Computed values

Task: estimate the HSE06@PBE result for C1 La1 O1(010) surface [No. 12] (film 5.9 angstroms in thickness).
Answer: ionization potential (IP) 5.14 eV

Task: estimate the vdW-DF2 result for F3 In1 Tl1(100) surface [No. 139] (film 8.6 angstroms in thickness).
Answer: E$_{vac}$ − E$_{CBM}$ 3.43 eV

Q: What does r2SCAN give for a neutral indium-site vacancy in ordered In$_{0.5}$Al$_{0.5}$As$_{0.5}$Sb$_{0.5}$ [No. 31] (vs. pure elements, 32 atoms/cell)?
A: The E$_f$ is 3.71 eV.

Task: estimate the PBEsol result for a potassium substitutional on cesium in Au1 Cs1 H3 N1 [No. 15] (1 of 8 replaced).
Answer: theoretical largest E$_g$ near the Fermi energy 0.447 eV and theoretical energy of the lowest unoccupied state relative to the highest occupied state 0.447 eV